DFT results

formula  space group  case  theory  remark  result
orthorhombic HfCo₃Si₂ (hafnium cobalt silicide)  Pmmn, no. 59  (001) surface plane  PET-MAD, on structures that it relaxed and DFT didn't  on (001), O next to Hf, H to Co  energy of H2O's fragments side by side by a learned potential, which relaxed the structures -2.18 eV
monoclinic Lu₈Y₇GaO₁₆(O₂)₈  Cm, no. 8  -  DFT-r2SCAN  -  magnetic moment 0.00 μB/atom